Calculated properties

We ran EV93 on a thin film exposing the (110) face of HfTa₂Mn₃ (roughly 9 Å in thickness, outermost Mn sites occupied by Re) and found that its work function φ is 4.30 eV.
We ran HSEsol on a (1 1 0)-oriented surface of V₅Cr₄ (space group I4/mmm) (film thickness 18.4 Å) and found that its work function φ is 5.07 eV.
When a (11-20)-oriented surface of Cd₅S₄Se (space group R-3m) (film thickness 5.8 Å) is calculated with PBEsol, the work function φ is 4.98 eV.
We ran r2SCAN on a (1 0 0)-oriented surface of BaPdCuSb₂ (space group P4/nmm) (film thickness 9.3 Å) and found that its work function φ is 3.79 eV.
When a (1 1 0)-oriented surface of Y₃Ru₂Au (space group P4/mmm) (film thickness 12.0 Å) is calculated with r2SCAN, the work function φ is 3.60 eV.
We ran r2SCAN on a (1 0 0)-oriented surface of CaFeO₂Cl (space group C2/m) (film thickness 4.7 Å) (remark: not the ground state; doubtful) and found that its work function φ is 4.68 eV.
When a (3 1 1)-oriented surface of bcc Au (film thickness 9.3 Å) is calculated with r2SCAN, the work function φ is 5.20 eV. When Au (Fm-3m) is measured, the work function is 5.32 eV.
When the (001) surface of PtPd2Cu (space group Cmcm) (5.7 Å film) is calculated with HSE06, the work function φ is 5.27 eV.
We ran HSE06 on a thin film exposing the (0001) face of TaRu₃ (~9 Å thick) and found that its work function φ is 4.52 eV.
We ran HSE06 on a (10-10)-oriented surface of CoAuCuSn₃ (space group P-3m1) (film thickness 10.6 Å) and found that its work function φ is 4.39 eV.
We ran optPBE-vdW on the (11-20) surface of Pd2Ni2AgIn5 (space group P3m1) (4.4 Å film) and found that its work function φ is 4.49 eV.
When a (10-10)-oriented surface of Mg₃Y₃PtPd₂ (space group P-62m) (film thickness 19.0 Å) is calculated with MS-PBEl, the work function φ is 3.01 eV.